Calculations on K5Ag3 (P3m1) with PET-OMat-S (machine-learned potential) yield a heat of formation of 0.09 eV per atom.
Calculations on PdAgCuBi (P3m1) (on the lattice of PdAgCuIn) with RPBE (remark: doubtful) yield a mean carrier speed at the Fermi energy of 8.373 10⁵ m/s.